Calculated properties

Formula; Space group; System; Method; Remark; Result
FeP4; C2221; holes; HSE06 with spin–orbit coupling; -; highest power factor over relaxation time (with a coefficient of at least 100 microvolt per K, 300 K) 12 ×10¹⁰ W/(m K² s)
Y2SrSi2S8; Cc, #9; hole transport; HSE06 with spin–orbit coupling; The holes are so heavy that they may hop rather than move in bands, which the calculation assumes; "highest power factor over relaxation time (300 K) 6.0 ×10¹⁰ W/(m K² s); highest power factor over relaxation time (600 K) 6.6 ×10¹⁰ W/(m K² s); highest power factor over relaxation time (900 K) 8.0 ×10¹⁰ W/(m K² s)"
AgCu2SbSe4; I-42m; electrons; HSE06 with spin–orbit coupling; -; "highest power factor over relaxation time (with a coefficient of at least 100 microvolt per K, 300 K) 0.86 ×10¹⁰ W/(m K² s); highest power factor over relaxation time (with a coefficient of at least 100 microvolt per K, 600 K) 11 ×10¹⁰ W/(m K² s)"
AlBiTeO6; P-31c, #163; hole transport; HSE06 with spin–orbit coupling; -; highest power factor over relaxation time (300 K) 8.2 ×10¹⁰ W/(m K² s)
CsHSi2O5; Pnma, #62; hole transport; r2SCAN with spin–orbit coupling; The holes are so heavy that they may hop rather than move in bands, which the calculation assumes; "highest power factor over relaxation time (600 K) 8.7 ×10¹⁰ W/(m K² s); highest power factor over relaxation time (900 K) 8.6 ×10¹⁰ W/(m K² s)"
Cd4SiS6; Cc, #9; hole transport; HSE06 with spin–orbit coupling; -; highest power factor over relaxation time (with a coefficient of at least 100 microvolt per K, 300 K) 12 ×10¹⁰ W/(m K² s)
calcium titanium oxide CaTi4O9; P4/n, #85; hole transport; r2SCAN with spin–orbit coupling; -; highest power factor over relaxation time (600 K) 24 ×10¹⁰ W/(m K² s)
MoW2Se4S2; P3m1, #156; conduction-band electrons; r2SCAN with spin–orbit coupling; The undoped crystal's own electrons and holes change the coefficient by 10 μV/K or more up to 10¹⁸ per cm³ at 600 K and up to 10¹⁹ at 900 K, and the second set's often at heavier doping and lower temperature too. Those values hang on the gap, and on giving electrons and holes the same relaxation time. r2SCAN usually makes a gap too narrow. HSE06 gives these bands a gap of 0.84 eV; "highest power factor over relaxation time (300 K) 5.6 ×10¹⁰ W/(m K² s); highest power factor over relaxation time (600 K) 15 ×10¹⁰ W/(m K² s); highest power factor over relaxation time (900 K) 25 ×10¹⁰ W/(m K² s)"
barium zinc hafnium sulfide Ba2ZnHfS5; Cmc21, #36; hole transport; r2SCAN with spin–orbit coupling; The undoped crystal's own electrons and holes change the coefficient by 10 μV/K or more up to 10¹⁸ per cm³ at 900 K, and the second set's often at heavier doping and lower temperature too. Those values hang on the gap, and on giving electrons and holes the same relaxation time. r2SCAN usually makes a gap too narrow. HSE06 gives these bands a gap of 1.90 eV; highest power factor over relaxation time (600 K) 15 ×10¹⁰ W/(m K² s)
calcium cobalt scandium oxide Ca3CoScO6; R-3c, #167; hole transport; HSE06 with spin–orbit coupling; -; "highest power factor over relaxation time (300 K) 6.4 ×10¹⁰ W/(m K² s); highest power factor over relaxation time (600 K) 14 ×10¹⁰ W/(m K² s); highest power factor over relaxation time (900 K) 18 ×10¹⁰ W/(m K² s)"
eta-Ta2N3; -; hole transport; HSE06 with spin–orbit coupling; -; highest power factor over relaxation time (300 K) 0.72 ×10¹⁰ W/(m K² s)
calcium niobium oxide Ca4Nb2O9; P21/c, #14; hole transport; r2SCAN with spin–orbit coupling; The holes are so heavy that they may hop rather than move in bands, which the calculation assumes; "highest power factor over relaxation time (300 K) 6.5 ×10¹⁰ W/(m K² s); highest power factor over relaxation time (600 K) 6.8 ×10¹⁰ W/(m K² s); highest power factor over relaxation time (900 K) 6.6 ×10¹⁰ W/(m K² s)"
ordered Bi2Te1.5Se1.5; R3m, #160; conduction-band electrons; HSE06 with spin–orbit coupling; -; "highest power factor over relaxation time (with a coefficient of at least 100 microvolt per K, 600 K) 4.7 ×10¹⁰ W/(m K² s); highest power factor over relaxation time (with a coefficient of at least 100 microvolt per K, 900 K) 11 ×10¹⁰ W/(m K² s)"
zinc indium sulfide Zn3In2S6; P3m1, #156; conduction-band electrons; HSE06 with spin–orbit coupling; -; "highest power factor over relaxation time (300 K) 1.7 ×10¹⁰ W/(m K² s); highest power factor over relaxation time (600 K) 5.3 ×10¹⁰ W/(m K² s); highest power factor over relaxation time (900 K) 13 ×10¹⁰ W/(m K² s)"
Sr2SnBiP; P21/m; electrons; r2SCAN with spin–orbit coupling; The undoped crystal's own electrons and holes change the coefficient by 10 μV/K or more up to 10¹⁸ per cm³ at 600 K and up to 10¹⁹ at 900 K, and the second set's often at heavier doping and lower temperature too. Those values hang on the gap, and on giving electrons and holes the same relaxation time. r2SCAN usually makes a gap too narrow. HSE06 gives these bands a gap of 0.40 eV; highest power factor over relaxation time (600 K) 23 ×10¹⁰ W/(m K² s)
HBO2; P21/c, #14; conduction-band electrons; r2SCAN with spin–orbit coupling; -; highest power factor over relaxation time (with a coefficient of at least 100 microvolt per K, 300 K) 3.2 ×10¹⁰ W/(m K² s)
thallium holmium selenide TlHoSe2; R-3m, #166; conduction-band electrons; DFT-HSE06; -; highest power factor over relaxation time (with a coefficient of at least 100 microvolt per K, 300 K) 22 ×10¹⁰ W/(m K² s)
bismuth magnesium telluride Bi2MgTe4; R-3m, #166; hole transport; r2SCAN with spin–orbit coupling; The undoped crystal's own electrons and holes change the coefficient by 10 μV/K or more up to 10¹⁸ per cm³ at 300 K, up to 10¹⁹ at 600 K and up to 10²⁰ at 900 K, and the second set's often at heavier doping and lower temperature too. Those values, of which some even have their sign reversed, hang on the gap, and on giving electrons and holes the same relaxation time. r2SCAN usually makes a gap too narrow. HSE06 gives these bands a gap of 0.16 eV; "highest power factor over relaxation time (300 K) 5.0 ×10¹⁰ W/(m K² s); highest power factor over relaxation time (600 K) 21 ×10¹⁰ W/(m K² s); highest power factor over relaxation time (900 K) 39 ×10¹⁰ W/(m K² s)"
tin sulfide SnS2; R-3m, #166; hole transport; HSE06 with spin–orbit coupling; -; "highest power factor over relaxation time (300 K) 46 ×10¹⁰ W/(m K² s); highest power factor over relaxation time (600 K) 83 ×10¹⁰ W/(m K² s); highest power factor over relaxation time (900 K) 110 ×10¹⁰ W/(m K² s)"
Bi4SiSe7; P-3m1; electrons; HSE06 with spin–orbit coupling; -; highest power factor over relaxation time (with a coefficient of at least 100 microvolt per K, 900 K) 10 ×10¹⁰ W/(m K² s)
WMoSe4; P-3m1; electrons; HSE06 with spin–orbit coupling; -; "highest power factor over relaxation time (300 K) 17 ×10¹⁰ W/(m K² s); highest power factor over relaxation time (600 K) 39 ×10¹⁰ W/(m K² s); highest power factor over relaxation time (900 K) 60 ×10¹⁰ W/(m K² s)"
Mo3WTe2Se6; P3m1, #156; conduction-band electrons; HSE06 with spin–orbit coupling; -; "highest power factor over relaxation time (300 K) 9.1 ×10¹⁰ W/(m K² s); highest power factor over relaxation time (600 K) 28 ×10¹⁰ W/(m K² s); highest power factor over relaxation time (900 K) 46 ×10¹⁰ W/(m K² s)"
β-HfSrS3; -; hole transport; HSE06 with spin–orbit coupling; -; highest power factor over relaxation time (600 K) 16 ×10¹⁰ W/(m K² s)
Hf-Fe-Ir-Al compound HfFeIrAl; F-43m, #216; hole transport; HSE06 with spin–orbit coupling; -; "highest power factor over relaxation time (300 K) 4.9 ×10¹⁰ W/(m K² s); highest power factor over relaxation time (600 K) 16 ×10¹⁰ W/(m K² s); highest power factor over relaxation time (900 K) 37 ×10¹⁰ W/(m K² s)"
ordered CdTe0.8Se0.2; P3m1, #156; hole transport; HSE06 with spin–orbit coupling; -; "highest power factor over relaxation time (300 K) 2.7 ×10¹⁰ W/(m K² s); highest power factor over relaxation time (600 K) 8.9 ×10¹⁰ W/(m K² s); highest power factor over relaxation time (900 K) 17 ×10¹⁰ W/(m K² s)"
LiB6C; Amm2; holes; HSE06 with spin–orbit coupling; -; "highest power factor over relaxation time (300 K) 17 ×10¹⁰ W/(m K² s); highest power factor over relaxation time (600 K) 49 ×10¹⁰ W/(m K² s); highest power factor over relaxation time (900 K) 82 ×10¹⁰ W/(m K² s)"
α-AuSe; -; hole transport; HSE06 with spin–orbit coupling; -; highest power factor over relaxation time (300 K) 1.9 ×10¹⁰ W/(m K² s)
AlTi4N3; P63/mmc; holes; r2SCAN with spin–orbit coupling; The undoped crystal's own electrons and holes change the coefficient by 10 μV/K or more up to 10²¹ per cm³ at 300 K, up to 10²¹ at 600 K and up to 10²¹ at 900 K, and the second set's often at heavier doping and lower temperature too. Those values, of which some even have their sign reversed, hang on the overlap, and on giving electrons and holes the same relaxation time. r2SCAN can close a real gap. HSE06 gives these bands no gap; highest power factor over relaxation time (300 K) 0.75 ×10¹⁰ W/(m K² s)
LaBiO4; C2/c; holes; HSE06 with spin–orbit coupling; -; "highest power factor over relaxation time (300 K) 16 ×10¹⁰ W/(m K² s); highest power factor over relaxation time (600 K) 24 ×10¹⁰ W/(m K² s); highest power factor over relaxation time (900 K) 27 ×10¹⁰ W/(m K² s)"
cesium copper chloride CsCu2Cl3; Cmcm, #63; hole transport; HSE06 with spin–orbit coupling; The holes are so heavy that they may hop rather than move in bands, which the calculation assumes; "highest power factor over relaxation time (300 K) 4.5 ×10¹⁰ W/(m K² s); highest power factor over relaxation time (600 K) 6.9 ×10¹⁰ W/(m K² s); highest power factor over relaxation time (900 K) 7.6 ×10¹⁰ W/(m K² s)"
Ba3LaScS6; R-3c; electrons; HSE06 with spin–orbit coupling; -; highest power factor over relaxation time (900 K) 34 ×10¹⁰ W/(m K² s)
silver magnesium vanadium oxide AgMgVO4; Pnma, #62; conduction-band electrons; HSE06 with spin–orbit coupling; -; highest power factor over relaxation time (with a coefficient of at least 100 microvolt per K, 300 K) 4.5 ×10¹⁰ W/(m K² s)